Simulation summary

optB88-vdW predicts that trigonal ZrMoN₂ (space group P312) has an E_form of -1.11 eV atom⁻¹. HLE17 predicts that trigonal MgCd₂S₃ (space group P-3m1) (-1.5% (0001) biaxial strain, out-of-plane dimension fixed) has a calculated direct band gap of 2.349 eV. r2SCAN+rVV10 predicts that V (space group Im-3m) (+1.5% uniaxial strain along [111]) has an out-of-plane (c-axis) ρλ product of 3.399 10⁻¹⁶ Ω m², a strain energy of 0.695 meV atom⁻¹ and an axial stress under uniaxial loading (tensile positive) of 1.089 GPa. PET-OMat-S (machine-learned potential) gives trigonal Cd₃Mg₃S₂Se₄ (space group P3m1) a cell volume per atom of 27.1 Å3/atom.